Ni6CoTi (P4/mmm, tetragonal), lithium dopant on a nickel site (site 1 of 2), 1 in 24 | r²SCAN | density of electronic states g(E) within roughly 0.4 eV on either side of the Fermi level: 0.769 states/eV per atom | spin polarisation of the electronic states near the Fermi level: -63.64 % | net spin magnetic moment per cell: 15.61 μB | highest spin magnetic moment among all atomic sites: 2.163 μB
Ga4Pt2RhBa (R-3m, rhombohedral), copper dopant on a rhodium site, 1 in 4 | r2SCAN+SOC | density of electronic states g(E) within roughly 0.4 eV on either side of the Fermi level: 0.360 states/eV per atom
Rh7Ti (Fm-3m, cubic), zirconium dopant on a titanium site, 1 in 4 | HSE06 | density of electronic states g(E) within roughly 0.4 eV on either side of the Fermi level: 0.716 states/eV per atom
ScY2LaP4 (P2/m, monoclinic), tin dopant on a phosphorus site (next to 1 La, 2 Sc and 3 Y), 1 in 16 | HSE06 | density of electronic states g(E) within roughly 0.4 eV on either side of the Fermi level: 0.178 states/eV per atom